First-principles data

r2SCAN+U+rVV10 predicts that VO[BO2F(OH)] (P-1) has a ΔHf of -2.18 eV per atom.

DFT-r2SCAN predicts that Na2Mg2Zr8Cd3N4 (P3m1) has a ΔHf of -0.86 eV per atom.

r2SCAN+rVV10 predicts that LiBi4S7 (C2/m) has a ΔHf of -0.52 eV per atom.

DFT-r2SCAN predicts that W3NiGa2C (Fd-3m) has a ΔHf of -0.09 eV per atom.

r2SCAN0 predicts that Ca7Mg16BeF48 (Pm) has a ΔHf of -3.97 eV per atom.

r2SCAN+rVV10 gives Rb4SnGeSi2 (I-4) a ΔHf of -0.22 eV per atom.

DFT-r2SCAN gives Na8La10N2S17 (Cm) a ΔHf of -2.08 eV per atom.

As measured, MoO3 (Pnma) has a formation enthalpy of -744.6 kJ/mol (298 K). DFT-r2SCAN gives MoO3 (Pcca) a ΔHf of -2.06 eV per atom.

DFT-PBEsol gives WMn2Be (Fm-3m) a ΔHf of 0.01 eV per atom.

r2SCAN+rVV10 gives Ba2BiRhO5 (Cmcm) a ΔHf of -2.01 eV per atom.

DFT-PBEsol predicts that Ac3Ni4Rh2B6C3 (I4/mmm) has a ΔHf of -0.42 eV per atom.

DFT-r2SCAN predicts that CsNb2Ir17 (P-3m1) has a ΔHf of 0.10 eV per atom.

DFT-r2SCAN gives Lu2O2Te (Pnma) a ΔHf of -3.18 eV per atom.

r2SCAN0 predicts that BeAl15Hf7O36(AsO4) (P1) has a ΔHf of -3.31 eV per atom.

DFT-r2SCAN gives Pr2Ti3O9 (P-3c1) a ΔHf of -3.48 eV per atom.

DFT-r2SCAN predicts that Ti21WMo6N30 (P-31m) has a ΔHf of -1.52 eV per atom.

optB86b-vdW gives Nb3Au2 (I4/mmm) a ΔHf of -0.18 eV per atom.

DFT-r2SCAN gives SrCa3O4 (Pm-3m) a ΔHf of -3.11 eV per atom.

DFT-r2SCAN predicts that SnB3O6 (Pa-3) has a ΔHf of -2.24 eV per atom.

DFT-r2SCAN gives BaSrLa6Sc4Mg4Ge8H6 (P4mm) a ΔHf of -0.77 eV per atom.

DFT-r2SCAN predicts that MoB2O6 (P2/c) has a ΔHf of -2.29 eV per atom.

DFT-PBEsol gives MgB2C2 (P2221) a ΔHf of -0.12 eV per atom.

DFT-r2SCAN gives YAlH6 (R-3m) a ΔHf of -0.35 eV per atom.

DFT-r2SCAN gives CsZr28Se30 (Pmm2) a ΔHf of -1.54 eV per atom.

DFT-r2SCAN gives LiNi4Co4Ga3O16 (P-4m2) a ΔHf of -1.53 eV per atom.

When Na2MoO4 (Fd-3m) is measured, the formation enthalpy is -1466 kJ/mol (298 K). r2SCAN+rVV10 gives alpha-Na2MoO4 a ΔHf of -2.26 eV per atom.

DFT-r2SCAN gives LaScGe (P-62m) a ΔHf of -0.79 eV per atom.

DFT-HSE06 gives Si11C13 (Cm) a ΔHf of -0.12 eV per atom.

DFT-r2SCAN predicts that LiSr2Mg2ScN4 (P21/m) has a ΔHf of -1.02 eV per atom.

DFT-r2SCAN gives NiZnSn (F-43m) a ΔHf of -0.16 eV per atom.

DFT-r2SCAN predicts that Ca4PtO6 (R-3c) has a ΔHf of -2.58 eV per atom.

When Na2Si2O5 (SOL-A) is measured, the formation enthalpy is -590.36 kcal/mol (298 K). DFT-r2SCAN gives Na2Si2O5 (I4/m) a ΔHf of -2.66 eV per atom.